| Crystal | Method | Energy of formation [eV/atom] |
|---|---|---|
| B82-Zr2Al | r2SCAN | -0.39 |